Computed values

tetragonal Si (silicon) (space group I41/amd), neutral point defect O(i), (001) biaxial strain ε = +1%, 32-atom cell, relative to the pure elements; r2SCAN (remark: doubtful: it includes the strain energy of another functional's geometry); energy of formation: -2.84 eV
rhombohedral Al5Ti2 (space group R-3m), neutral point defect Al(Ti), 28-atom cell, Ti-rich growth conditions; MACE-MPA-0 (machine-learned potential); energy of formation: -0.55 eV
orthorhombic Al2Ga2P3As (space group Pmm2), neutral point defect Al(P) (site 1 of 2), 32-atom simulation cell, with respect to the elemental phases; PBEsol+D3 (remark: doubtful: it includes the strain energy of another functional's geometry); energy of formation: 3.53 eV
rhombohedral ScAlO3 (scandium aluminate) (space group R32), neutral point defect Sc(Al), 40-atom simulation cell, with respect to the elemental phases; PBEsol; energy of formation: -1.24 eV
hexagonal K3P (potassium phosphide) (space group P63/mmc), neutral point defect V(P), 24-atom cell, K-rich growth conditions; SCAN (remark: doubtful: it includes the strain energy of another functional's geometry); energy of formation: 1.73 eV
marcasite FeS2 (space group Pnnm), neutral Cu interstitial, 24-atom cell, Fe-rich; r2SCAN; energy of formation: 3.35 eV
CdNiO2 (space group R-3m), neutral Cd-on-Ni antisite, 28-atom cell, from the pure elements; PBEsol; energy of formation: -0.67 eV
monoclinic Si5C (space group C2/m), neutral point defect V(Si) (site 3 of 5), 24-atom cell, C-rich growth conditions; MACE-MPA-0 (machine-learned potential); energy of formation: 1.85 eV